Calculated properties

Q: What does ωB97M-V/SMD//B3LYP-D4 with no outer waters give for the aqueous equilibrium [Ni(H2O)6]²⁺ + C3H4N2 ⇌ [Ni(C3H4N2)(H2O)5]²⁺ + H2O (ligand, in any protonation state: pyrazole) (remark: this method missed its lab check; the method's mean absolute error on like measurements is 8.1 log units)?
A: The log10 of the stability constant at 25 °C is 3.5 and the ΔrG° at 25 °C is -19.9 kJ/mol.

Task: estimate the DLPNO-CCSD(T)/CBS//B3LYP-D4 plus ωB97M-V/SMD solvation with no outer waters result for the aqueous equilibrium [In(H2O)6]³⁺ + S2O3²⁻ ⇌ [In(S2O3)(H2O)5]⁺ + H2O (ligand, in any protonation state: thiosulfate) (remark: the same calculation in ωB97M-V/SMD missed its lab check; the method's mean absolute error on like measurements is 9.5 log units).
Answer: log10 of the stability constant at 25 °C 19.8

Q: What does ωB97M-V/SMD//B3LYP-D4 with 12 explicit outer waters give for the formation of [Sn(NH2OH)(H2O)4]²⁺ from [Sn(H2O)5]²⁺ and NH2OH in aqueous solution with release of H2O (ligand, in any protonation state: hydroxylamine) (remark: this method missed its lab check; the method's mean absolute error on like measurements is 1.8 log units)?
A: The log10 of the stability constant at 25 °C is -1.2 and the ΔrG° at 25 °C is 7.1 kJ/mol.

Q: What does r2SCAN-D4/SMD//B3LYP-D4 with no outer waters give for the aqueous equilibrium [Cu(H2O)4]⁺ + NH3 ⇌ [Cu(NH3)(H2O)2]⁺ + 2 H2O (remark: the same calculation in ωB97M-V/SMD missed its lab check; the method's mean absolute error on like measurements is 8.8 log units)?
A: The log10 of the stability constant at 25 °C is 10.5.

Q: What does ωB97M-V/C-PCM//B3LYP-D4 with no outer waters give for the formation of [Co(C2H3N3)(H2O)5]²⁺ from [Co(H2O)6]²⁺ and C2H3N3 in aqueous solution with release of H2O (ligand, in any protonation state: 1,2,3-triazole) (remark: the same calculation in ωB97M-V/SMD missed its lab check)?
A: The log10 of the stability constant at 25 °C is 1.6.

Task: estimate the ωB97M-V/SMD//B3LYP-D4 with no outer waters result for the aqueous equilibrium [Sc(H2O)7]³⁺ + HPO4²⁻ ⇌ [Sc(HPO4)(H2O)5]⁺ + 2 H2O (ligand, in any protonation state: phosphate) (remark: this method missed its lab check; the method's mean absolute error on like measurements is 8.1 log units).
Answer: log10 of the stability constant at 25 °C 22.9 and ΔrG° at 25 °C -130.9 kJ/mol

Task: estimate the PBE0-D3(BJ)/SMD//B3LYP-D4 with 12 explicit outer waters result for the reaction of [Mn(H2O)6]²⁺ with C2H7NO in water to give [Mn(C2H7NO)(H2O)4]²⁺ and 2 H2O (ligand, in any protonation state: ethanolamine) (remark: the same calculation in ωB97M-V/SMD missed its lab check; the method's mean absolute error on like measurements is 2.2 log units; a structure keeps a stray imaginary mode).
Answer: log10 of the stability constant at 25 °C 3.7

Task: estimate the ωB97M-V/SMD//B3LYP-D4 with 12 explicit outer waters plus a DLPNO-CCSD(T) correction found without them result for C3H3N2⁻ binding to [Co(H2O)6]³⁺ in water (giving [Co(C3H4N2)(OH)(H2O)4]²⁺ + H2O) (ligand, in any protonation state: pyrazole) (remark: the same calculation in ωB97M-V/SMD missed its lab check; the method's mean absolute error on like measurements is 2.3 log units).
Answer: log10 of the stability constant at 25 °C 22.3

Q: What does PBE0-D3(BJ)/SMD//B3LYP-D4 with 12 explicit outer waters give for the aqueous equilibrium [Sr(H2O)9]²⁺ + HPO4²⁻ ⇌ [Sr(HPO4)(H2O)7] + 2 H2O (ligand, in any protonation state: phosphate) (remark: the same calculation in ωB97M-V/SMD missed its lab check; the method's mean absolute error on like measurements is 2.2 log units)?
A: The log10 of the stability constant at 25 °C is 1.6.

Task: estimate the ωB97M-V/SMD//B3LYP-D4 with 12 explicit outer waters result for HO2⁻ binding to [Ga(H2O)6]³⁺ in water (giving [Ga(HO2)(H2O)5]²⁺ + H2O) (ligand, in any protonation state: peroxide) (remark: this method missed its lab check; the method's mean absolute error on like measurements is 1.8 log units).
Answer: log10 of the stability constant at 25 °C 8.3 and ΔrG° at 25 °C -47.3 kJ/mol

Q: What does ωB97M-V/SMD//B3LYP-D4 with no outer waters give for the ligand substitution reaction [Ga(NH3)(H2O)5]³⁺ + NH3 → [Ga(NH3)2(H2O)4]³⁺ + H2O in water (remark: this method missed its lab check; the method's mean absolute error on like measurements is 8.1 log units)?
A: The log10 of the stability constant at 25 °C is 7.5 and the ΔrG° at 25 °C is -42.8 kJ/mol.

Task: estimate the ωB97M-V/C-PCM//B3LYP-D4 with no outer waters result for the binding of NO3⁻ to [Ni(NO3)(H2O)5]⁺ in water to form [Ni(NO3)2(H2O)4] and H2O (ligand, in any protonation state: nitrate) (remark: the same calculation in ωB97M-V/SMD missed its lab check).
Answer: log10 of the stability constant at 25 °C 1.7